{"compound": "pseudomorphic Zn overlayer on single-layer MoS2", "method": "r2SCAN+rVV10", "remark": "this method missed its lab check on wetting", "energy per atom to add monolayer 1 from the unstrained bulk metal (negative if it wets) [eV]": 0.92, "energy per atom to add monolayer 2 from the unstrained bulk metal [eV]": 0.25, "energy per atom to add monolayer 3 from the unstrained bulk metal [eV]": 0.21, "change in surface energy from the first monolayer, against the bulk metal [J/m²]": 1.68, "binding energy per atom of the first monolayer against free atoms (positive if bound) [eV]": 0.77}
{"compound": "amorphous In-Ga-Zn-O (In:Ga:Zn = 2:1:1)", "system": "H atom (neighbours Ga at 1.53 Å (which has 3 O); nearest O at 2.14 and 2.80 Å) at an O vacancy holding one H (charge -1; as H on metal; the missing O was bonded to 1 Ga and 2 Zn; nearest metals Zn at 1.6 Å, Ga at 1.6 Å, Zn at 2.2 Å, Zn at 2.6 Å and In at 3.3 Å)", "method": "LAK on r2SCAN geometries", "remark": "such values missed their lab check, which had only other elements; a learned potential made the glass; the structure isn't a minimum in HSE06; it may ionize in a larger cell; metals trap two of the electrons, and in HSE06 such forms are almost never as stable as charge +1", "quadrupole coupling C_Q of ²H [MHz]": 0.083, "field-gradient asymmetry η": 0.11}
{"compound": "Ga2O3 in the amorphous state", "system": "O atom (bonded to 3 Ga; 2.55 Å from the defect) at an O vacancy holding one H (charge -1; as H on metal; the missing O was bonded to 3 Ga; nearest metals Ga at 1.8 Å, Ga at 1.9 Å, Ga at 2.4 Å, Ga at 3.3 Å and Ga at 3.6 Å)", "method": "LAK on r2SCAN geometries", "remark": "such values missed their lab check; a learned potential made the glass; metals trap two of the electrons, and in HSE06 such forms are almost never as stable as charge +1", "quadrupole coupling C_Q of ¹⁷O [MHz]": 4.08}
{"compound": "Si-I", "system": "boron-nickel pair (B_Si–Ni_i), net spin 1 μB at charge 0 and 0 μB at charge -1", "method": "DD-r2SCAN", "remark": "such values missed their lab check", "emission width at 0 K (electron capture at charge 0) [eV]": 0.08, "emission width at 0 K (hole capture at charge -1) [eV]": 0.11}
{"compound": "gaseous PBr2", "system": "name: phosphorus dibromide", "method": "ωB97M-V without VV10//ωB97X-D3(BJ)", "dipole moment [D]": 0.49}
{"compound": "amorphous SiO2 with 4.1 OH per nm²", "system": "band of the bend of OH bonded to Si (mixed with the Si-O stretch of OH bonded to Si; the lower in wavenumber of 2 such; one mode per cell) at the reacting site before the step O-H* + O-SiCl3* → (O)2SiCl2* + HCl (earlier: SiCl4 binds at O-H and loses Cl as HCl), 1.5 nm² cell", "method": "rev-vdW-DF2", "remark": "such values missed their lab check in r2SCAN+rVV10; one small patch, and a learned potential made the glass", "harmonic wavenumber [cm-1]": 959}
{"compound": "the gas-phase dissociative electron attachment e⁻ + MoH2F3 → MoH2F2⁻ + F", "method": "ωB97M-V//ωB97X-D3(BJ)", "remark": "not checked against measurements; a ground state's spin is unsure", "thermochemical threshold energy at 0 K [eV]": 2.90}
{"compound": "Hf2Si2O5N2 in the amorphous state", "system": "reaction Hf-N + H2O → Hf-OH + H-N of one molecule with one Hf-N bond, at one 2.12 Å bond picked as typical, with the attacked Hf bonded to 3 O and 2 N, and the leaving N to 1 Si and 2 Hf at angles of 99° and 135° to the bond", "method": "rev-vdW-DF2 on r2SCAN+rVV10 geometries", "remark": "barely checked against measurements; a learned potential made the glass; probably about 0.2 eV too low, to judge by coupled cluster on molecules; the search is unsure in glasses with a metal; the attacked bond doesn't fully break", "transition-state energy (relative to the free gas and the empty glass) [eV]": 0.82, "activation barrier (from the molecule's lowest state beside the bond) [eV]": 0.42}
{"compound": "C11b WSi2(110) / one sheet of graphene / C11b WSi2(110) junction", "system": "listed from the bottom up, matched at 4:13:4 surface cells, strained by up to 1.2%, each crystal's close-packed rows turned from the last one's by 16° then 16°, taking the sheet's zigzag rows", "method": "r2SCAN+rVV10", "remark": "an idealized interface; a lower structure may exist", "interlayer spacing (between the graphene and the upper WSi2) [Å]": 3.39, "shortest C-Si distance (between the graphene and the upper WSi2) [Å]": 3.35, "shortest C-W distance (between the graphene and the upper WSi2) [Å]": 3.43}
{"compound": "amorphous Si3N4 with 4.3 NH2 and 4.3 NH per nm²", "system": "surface N atom (bonded to 3 Si; 3.7 Å below the adsorbate-free surface's top heavy atom) beside reacted CF3COOH (split into C2F3O2 (on Si) and H (on N)), coverage 0.86 per nm²", "method": "HSE06 ΔSCF on r2SCAN+rVV10 geometries", "remark": "its lab check passed, but had no case like this; one small patch, and a learned potential made the glass; the surface is metastable, as it has a lower form; other products may be lower", "core-level N 1s binding energy (from the vacuum level of the adsorbate-free surface, calibrated to one measured line) [eV]": 401.25, "core-level N 1s binding-energy shift (relative to the substrate's own line) [eV]": 0.17}
{"compound": "bare Cu(111) surface", "system": "reaction [C6H13S]* + Ru(EtCp)2 → EtCp* + [C6H13S]Ru(EtCp) (Ru(EtCp)2 = bis(ethylcyclopentadienyl)ruthenium) at a full inhibitor layer of hexanethiol (bound by HexSH → C6H13S* + ½ H2; 6.1 per nm²), 1.48 nm² cell, gas at 10 Pa", "method": "transition-state theory on r2SCAN+rVV10", "remark": "not checked against measurements; a structure isn't fully relaxed; an inhibitor lifts off the surface, over an unknown barrier; from a constrained structure, not a true saddle; its electronic state is in doubt; the final products' energy is unknown; with estimated vibrations", "log10 of the net rate per site in s⁻¹, ignoring competing reactions (150 °C)": -79.0, "log10 of the net rate per site in s⁻¹, ignoring competing reactions (250 °C)": -64.0, "log10 of the net rate per site in s⁻¹, ignoring competing reactions (350 °C)": -53.8}
{"compound": "gaseous ZnEt(vinyl)", "system": "name: ethyl(vinyl)zinc", "method": "CCSD(T)//ωB97X-D3(BJ)", "remark": "not checked against measurements; the ion is at best metastable", "adiabatic electron affinity [eV]": -0.37, "anion vertical detachment energy [eV]": 0.29}
{"compound": "SiCH3 on the Ni/Si-terminated (111) surface of NiSi", "method": "rev-vdW-DF2", "shortest bond from adsorbate Si to surface Si [Å]": 2.38, "shortest bond from adsorbate Si to surface Ni [Å]": 2.53, "C-H bond length within the adsorbate [Å]": 1.10, "C-Si bond length within the adsorbate [Å]": 1.89}
{"compound": "gaseous WCl3(OH)3", "method": "PBE0-D3(BJ)", "dipole moment [D]": 0.43, "HOMO energy [eV]": -8.64, "calculated HOMO-LUMO gap [eV]": 4.29, "zero-point energy [kJ/mol]": 119.1, "standard entropy at 298 K [J/(mol K)]": 428, "harmonic wavenumber of the strongest infrared band [cm-1]": 643}
{"compound": "OH-terminated amorphous TiO2 (4.1 OH nm⁻²)", "system": "reaction [C6H6N]* + MoO2Cl2 → Cl* + [C6H6N]MoO2Cl at a full inhibitor layer of aniline (bound by aniline + OH* → C6H6N* + H2O; 2.7 per nm²), less one molecule per cell,, 1.46 nm² cell", "method": "optB88-vdW//r2SCAN+rVV10", "remark": "not checked against measurements; one patch of a glass that a learned potential made", "reaction energy (from the separated reactants to the adsorbed products) [eV]": -1.35}
{"compound": "freestanding (001)-oriented nonpolar Pbcn Hf0.5Zr0.5O2 thin film with a thickness of 6 cation layers", "system": "indexed on a 5.0 × 5.7 × 5.2 Å cell, Hf and Zr in alternate planes, with 1 H2O taken up on each face per 28 Å² cell", "method": "r2SCAN on r2SCAN+rVV10 geometries", "remark": "the same calculation in r2SCAN+rVV10 missed its lab check", "surface energy (mean of both faces, relative to the crystal and free H2O at 0 K) [J/m2]": 0.70, "energy change from the bare film (per H2O taken up, negative if favorable) [eV]": -1.794}
{"compound": "gas-phase reaction Si(OCH3)3(CH2CH2CH3) + cyclo[NHSiH2NHSiH2] → Si(OCH3)2(CH2CH2CH3)(cyclo[NSiH2NHSiH2]) + CH3OH", "system": "second reactant: a molecular model of a silazane ring of two Si; surface modeled: silicon nitride", "method": "transition-state theory with Eckart tunneling on ωB97M-V//ωB97X-D3(BJ)", "remark": "not checked against measurements; a structure keeps a stray imaginary mode", "log10 of the reaction probability per collision (100 °C, high-pressure limit)": -23.4, "log10 of the reaction probability per collision (200 °C, high-pressure limit)": -20.0, "log10 of the reaction probability per collision (300 °C, high-pressure limit)": -17.8, "log10 of the reaction probability per collision (400 °C, high-pressure limit)": -16.1}
{"compound": "zinc-blende SiGe", "system": "copper interstitial defect (Cu_i), an ordered alloy, charge 0, spin 1/2, about Td symmetry, nucleus: Ge with 4 Si at 2.40 Å, 4.81 Å from the atom with the most spin, mean of 4 alike", "method": "HSE", "remark": "probably depends on the cell's size; the isotropic part lacks core polarization", "principal ⁷³Ge hyperfine value (smallest in size) [MHz]": -7.63, "principal ⁷³Ge hyperfine value (middle in size) [MHz]": -7.63, "principal ⁷³Ge hyperfine value (largest in size) [MHz]": -7.94}
{"compound": "a free-standing (100) film of 6 cation layers cut from non-polar orthorhombic (Pbcn) HfO2", "system": "indexed on a 4.9 × 5.7 × 5.2 Å cell, at +3% biaxial strain, bare", "method": "r2SCAN+rVV10", "remark": "not checked against measurements", "spacing between cation layers 1 and 2 (counted from the surface, mean of both faces) [Å]": 2.348, "spacing between cation layers 2 and 3 (counted from the surface, mean of both faces) [Å]": 2.358, "spacing between cation layers 3 and 4 (counted from the surface, mean of both faces) [Å]": 2.358}
{"compound": "gas-phase dissociative electron attachment e⁻ + BMe(NH2) → B(NH2) + CH3⁻", "method": "PBE0-D3(BJ)//ωB97X-D3(BJ)", "remark": "not checked against measurements", "thermochemical threshold energy at 0 K [eV]": 3.27}
{"compound": "rearranged OH-terminated amorphous Al2O3 with 0.9 OH/nm² replaced by Cl", "system": "reaction OH(surface) + HCl(g) → Cl(surface) + H2O(g), 1.11 nm² cell", "method": "r2SCAN+rVV10", "remark": "not checked against measurements; one patch of a glass that a learned potential made", "mean reaction energy (from zero up to this coverage) [eV]": -0.39}
{"compound": "gaseous Hf(MeCp)2Me(OMe)⁻", "system": "doublet, anion of: methoxo(methyl)bis(methylcyclopentadienyl)hafnium", "method": "ωB97X-D3(BJ)", "remark": "more diffuse functions might bind the anion more; the ion is at best metastable", "MeCp-Hf-MeCp angle [degrees]": 135, "smallest MeCp-Hf-O angle [degrees]": 106, "largest MeCp-Hf-O angle [degrees]": 107}
{"compound": "O interstitial in amorphous In-Ga-Zn-O (In:Ga:Zn = 4:2:3)", "system": "at a site where it rests at charge 0 as a peroxide ion, with O bonded to In at 2.12 Å, In at 2.20 Å, In at 2.55 Å, and O bonded to Zn at 1.94 Å, In at 2.18 Å, Ga at 2.23 Å, Fermi level at the conduction band minimum, against ½O2", "method": "HSE", "remark": "a learned potential made the glass; not checked against measurements, and a related check on crystals missed; one site in one model; includes a lasting rearrangement of the glass", "formation energy (charge -2) [eV]": -0.77}
{"compound": "perovskite-structured PbSnO3", "system": "stress-free, space group R3c, pseudocubic axes a ≤ b ≤ c, single domain at 0 K and fixed strain", "method": "LDA", "remark": "not checked against measurements; the cell is polar, so this may be a frozen ferroelectric's response", "lowest principal static permittivity": 44.8, "middle principal static permittivity": 52.6, "highest principal static permittivity": 52.9}
{"compound": "Ta single atom on freestanding 1H-MoS2 (monolayer) with a 21.8° tilt grain boundary of 5-7 dislocation cores and S-S bonds", "system": "where it lands, in a periodic sheet of 120 atoms", "method": "HSE06+rVV10 on r2SCAN+rVV10 geometries", "remark": "the cell has a second, opposite boundary", "highest filled level relative to the vacuum (on the atom's side) [eV]": -5.82, "lowest empty level relative to the vacuum (on the atom's side) [eV]": -5.41}
{"compound": "single Mo adatom on free-standing pristine monolayer h-BN under 6% biaxial tensile strain", "system": "at the transition state for passing through", "method": "r2SCAN+rVV10", "distance from the sheet's mid-plane [Å]": 0.26, "Bader charge of Mo [e]": 1.03, "Hirshfeld moment of Mo [μB]": 0.04, "net spin moment [μB]": 0, "shortest Mo-N distance [Å]": 1.95, "shortest Mo-B distance [Å]": 1.98}
{"compound": "bare Ru(0001) surface", "system": "(cyclopentadienyl)tris(dimethylamido)hafnium adsorbed on a full inhibitor layer of 1,3-dimethylimidazol-2-ylidene (bound by IMe → C5H7N2* + ½ H2; 3.8 per nm²), 1.57 nm² cell", "method": "rev-vdW-DF2//r2SCAN+rVV10", "remark": "not checked against measurements", "molecular adsorption energy (negative if bound) [eV]": -0.60}
{"compound": "amorphous In-Zn oxide (In:Zn = 1:1)", "system": "O atom (bonded to 1 In and 3 Zn; 2.85 Å from the defect) at an O vacancy holding one H (charge +1; as H on metal; the missing O was bonded to 1 In and 3 Zn; nearest metals Zn at 1.9 Å, Zn at 2.0 Å, Zn at 2.2 Å, In at 2.4 Å and Zn at 3.0 Å)", "method": "r²SCAN", "remark": "not checked against measurements; a learned potential made the glass; without the cell's charged background, about 0.2 eV higher per unit of positive charge; with the core hole its sign may differ", "initial-state O 1s binding-energy shift (relative to its element's mean in the defect-free film) [eV]": 0.13, "initial-state O 1s binding-energy shift (relative to the same atom without the defect) [eV]": 0.19}
{"compound": "tetragonal (P42/nmc) ZrO2 with Gd on 6.25% of the cation sites, Ga on 6.25% of the cation sites and compensating vacancies on 3.12% of the O sites", "system": "stress-free, one quasi-random Zr28Gd2Ga2O62 cell", "method": "LDA", "remark": "the same calculation in r2SCAN+rVV10 missed its lab check", "mean static permittivity (at fixed strain)": 30.5, "lowest principal static permittivity (at fixed strain)": 26.8, "middle principal static permittivity (at fixed strain)": 28.5, "highest principal static permittivity (at fixed strain)": 36.1}
{"compound": "wurtzite Al0.67Sc0.33N(0001) capacitor with Hf(0001) electrodes under short-circuit boundary conditions", "system": "8 cation planes thick, ordered alloy with zigzag chains of the rarer cation, hcp Hf strained to fit the film, single domain", "method": "RPBE on r2SCAN+rVV10 geometries", "remark": "not checked against measurements; an interface reacted; a band edge is near the Fermi level in r2SCAN+rVV10, so carriers may spill into the film", "out-of-plane electric field in the film (negative if it opposes the polarization) [MV/cm]": 4.0}
{"compound": "polar orthorhombic (Pca21) ZrO2 with Ga on 3.12% of the cation sites and F on 1.56% of the anion sites", "system": "stress-free, one quasi-random Zr31GaO63F cell", "method": "r2SCAN+rVV10", "remark": "not checked against measurements", "mean optical permittivity": 5.00}
{"compound": "phosphosilicate glass (PSG) with P:Si = 1:8 (Si32P4O74 model)", "system": "reaction P-O + H2 → P-H + H-O of one molecule with one P-O bond, at one 1.55 Å bond picked as typical, with the attacked P bonded to 4 O, and the leaving O to 1 P and 1 Si at an angle of 145° to the bond", "method": "PBE0-D3(BJ) on r2SCAN+rVV10 geometries", "remark": "not checked against measurements; the glass is a bond-switching model", "energy of the molecule beside the bond before it reacts (relative to the free gas and the empty glass) [eV]": 0.17}